Simulation summary

Formula  Symmetry  System  Functional  Result
MgSc3In2(10-10) surface  #164  8.6 Å thick  r2SCAN+D3(BJ)  average DOS within approximately ±0.2 eV of the Fermi level 0.953 states/eV per atom
CoSn4(110) surface  #68  5.4 Å thick  r2SCAN  vacuum work function 4.46 eV